Crystal  Space group  Theory  Result
triclinic Zn₃PoBr₄  No. 1  r²SCAN+rVV10  density 5.06 g/cm3; cohesive energy per atom 2.47 eV atom⁻¹
orthorhombic Pa₂CS₃  No. 49  r²SCAN+rVV10  density 8.18 g/cm3; cohesive energy per atom 6.61 eV atom⁻¹; DOS at the Fermi level 0.029 per eV per atom